Crystal	Symmetry	System	Theory	Formation energy [eV]
LaScTl2Se4	P2/m	neutral vacant Se site (VSe) (next to 1 La, 2 Sc and 3 Tl), pure-element reservoirs, 32-atom supercell	PBEsol	3.35